Simulation summary

DFT (r2SCAN) run on scandium zirconium nitride Sc₄ZrN₄ in Cm finished: net magnetic moment μ = 0.00 μB/atom
r2SCAN+U run on manganese vanadium oxide MnVO₄ in Cmcm finished: cell volume per atom = 11.8 Å³/atom
DFT (r2SCAN) run on Cd₈SSe₇ in F-43m, temperature: 300, carriers: electrons, doping: 19 finished: μ_e (AMSET, 300 K, second-best axis) = 472 cm²/(V s), relative contribution of polar optical phonons to electron scattering in the pure crystal at 300 K = 97 %, Fröhlich scattering rate for electrons in the pristine material at 300 K = 32.8 per ps, μ_e (n = 10¹⁹ cm⁻³, 300 K, AMSET) = 470 cm²/(V s), electrical conductivity at an electron concentration of 10¹⁹ cm⁻³ and 300 K (AMSET) = 753 S/cm, n-type PF_max at 300 K (AMSET, best axis) = 5.1 μW/(cm K²)
anisotropic Eliashberg theory in r2SCAN run on MoCuZn2 in P4/mmm, spin-orbit: if heavy finished: T_c (anisotropic Eliashberg, r2SCAN, any SOC correction included) = 0.0 K
DFT (r2SCAN) run on HfTa3C2 in P3m1 finished: spin polarization of the current (negative for minority spin) = 0.00 %, minimum plasma energy ħω_p over all directions = 3.46 eV, maximum directional plasma frequency ω_p,max = 3.46 eV, bulk resistivity times mean free path, ρ_0λ = 15.0 10⁻¹⁶ Ω m², best-axis ρλ product = 14.5 10⁻¹⁶ Ω m², worst-axis ρλ product = 15.3 10⁻¹⁶ Ω m²
AMSET without the carriers' screening of phonons (r2SCAN's bands fitted to HSE06's, with spin-orbit coupling) run on potassium orthotungstate in C2/m finished: fraction of hole scattering due to polar phonons in the pure crystal at 900 K = 98 %, p-type power factor anisotropy at 900 K (AMSET, best-axis peak over worst-axis value at the same doping) = 1.7, maximum p-type power factor along the best axis at 900 K from AMSET = 0.3 μW/(cm K²), hole conductivity σ_p from AMSET (10¹⁹ holes/cm³, 900 K) = 0.00 S/cm, μ_p from AMSET at 900 K and 10¹⁹ holes/cm³ = 0.0 cm²/(V s)
r2SCAN+rVV10 run on Nb-Mo-Ru compound Nb₆MoRu in I4/mmm, (102) surface plane finished: surface energy σ = 3.15 J/m^2
HSE06+D3 run on Hf₂N₂S in Immm finished: calculated band-gap energy = 3.15 eV
Boltzmann equation in r2SCAN run on LiBaSbS3 in Pbam finished: proportion of κ_L due to wave-like phonon tunnelling at 300 K (Boltzmann equation, r2SCAN) = 15.35 %, average phonon linewidth-to-frequency ratio at 300 K from the Boltzmann transport equation with r2SCAN = 3.24 %
Meep, on r2SCAN run on manganese tetraboride in P2₁/c, gap: HSE06, wavelength: 365, period: 100, width: 30, height: 150 finished: 365 nm extinction ratio as a wire-grid polarizer = 38.1 dB, wire-grid polarizer transmittance at 365 nm = 63 %
DFT (r2SCAN) run on CCeMo₂Si₂ in P4/mmm finished: crystal density = 6.97 g cm⁻³, E_compound − E_competing phases = -63 meV/atom, E_coh = 5.90 eV atom⁻¹, electronic DOS g(E_F) = 0.48 per eV per atom
r2SCAN, from the Fermi surface run on Pt5Ge in C2/m finished: average plasma frequency = 3.06 eV
DFT (r2SCAN) run on TaVC in P3m1 finished: crystal density = 10.89 g cm⁻³, E_compound − E_competing phases = 52 meV/atom, electronic DOS g(E_F) = 0.30 per eV per atom
linear response in r2SCAN run on CGeTi₂ MAX phase in P6₃/mmc finished: λ_e-ph = 0.362
DFT (r2SCAN) run on copper zinc gallium selenide CuZnGaSe₃ in Cm finished: shear modulus G = 31 GPa, Young's modulus of elasticity = 80 GPa
DFT (r2SCAN) run on Fe2Co3Si in Cmmm, (110) surface finished: work function Φ = 4.66 eV
r2SCAN, from the optical spectrum run on CrV2Te4 in Cm finished: conduction-electron plasma energy = 1.55 eV
HSEsol run on chalcopyrite As₂BeSi in I-42d finished: low-frequency dielectric constant = 10.2
HSE06 with spin-orbit coupling run on spinel trigermanium tetranitride finished: calculated band-gap energy = 3.44 eV
DFT (r2SCAN) run on TiNb2O6 in Pmn21 finished: net magnetic moment μ = 0.00 μB/atom
r2SCAN+rVV10 run on Mg4TeSe3 in Pmn21, temperature: 300 finished: maximum directional lattice thermal conductivity at 300 K from the Boltzmann transport equation with r2SCAN = 10.30 W m-1 K-1, lattice contribution to the thermal conductivity at 300 K (directional average, single isotope per element, r2SCAN + BTE) = 9.60 W m-1 K-1, four-phonon contribution to the total scattering rate of heat-carrying phonons at 300 K (BTE, r2SCAN) = 14.0 %, cutoff MFP giving half of the total lattice thermal conductivity at 300 K by the BTE with the r2SCAN meta-GGA = 84.6 nm, κ_L along a at 300 K (BTE, r2SCAN) = 8.62 W m-1 K-1, r2SCAN lattice thermal conductivity κ_L in the b direction at 300 K from the phonon Boltzmann equation = 8.31 W m-1 K-1
r2SCAN with the gap of HSE06, with independent particles run on AlTaO4 in Pbcn finished: largest principal static electronic refractive index n(0) = 2.10, single-oscillator energy E_0 = 8.7 eV
r2SCAN+rVV10 run on F₅MgSb in P-1 finished: calculated band-gap energy = 4.91 eV
DFT (r2SCAN) run on Ba-Tl-Sn compound Ba₂Tl₃Sn in Cm finished: cell volume per atom = 34.6 Å³/atom